Calculated properties

When the point defect Ir$_{\mathrm{i}}$ in beta-N$_{4}$Si$_{3}$ (+1 charge state, S = 1, near-S$_{6}$ symmetry) is calculated with r2SCAN on HSE06 geometries, the net spin on all the Ir atoms is 1.53 electrons, the net spin on all the N atoms is 0.46 electrons and the net spin on all the Si atoms is 0.01 electrons.